DFT results

1. Al2GaInP2Sb2 [No. 6]: LDA E_f -0.27 eV atom⁻¹
2. Ru2SiGe3 [P3m1]: GGA-PBEsol E_f 0.11 eV atom⁻¹
3. AuIrV6 [No. 200]: LDA E_f -0.29 eV atom⁻¹
4. Ti3ReAu2 [P4/mmm]: r²SCAN E_f -0.49 eV atom⁻¹
5. Li3Lu2ScSe6 [P-31m]: GGA-PBEsol E_f -1.63 eV atom⁻¹
6. Ge2SSe2Te [No. 156]: r2SCAN+rVV10 E_f -0.12 eV atom⁻¹
7. RhPrSi [No. 129]: MS-B86bl (remark: doubtful: it includes the strain energy of another functional's geometry) E_f -0.92 eV atom⁻¹
8. Al4GaBN6 [No. 8]: PBEsol+D3(BJ) (remark: doubtful: it includes the strain energy of another functional's geometry) E_f -1.27 eV atom⁻¹
9. Ni2AgSb [Fm-3m]: MACE-MPA-0 (machine-learned potential) E_f 0.02 eV atom⁻¹
10. AuPt6Sb [No. 225]: vdW-DF-C09 E_f -0.06 eV atom⁻¹
11. ZnNi2Pd [No. 123]: r2SCAN+rVV10 E_f -0.16 eV atom⁻¹
12. InAg3Sb2 [No. 139]: r2SCAN+rVV10 (remark: doubtful: it includes the strain energy of another functional's geometry) E_f 0.15 eV atom⁻¹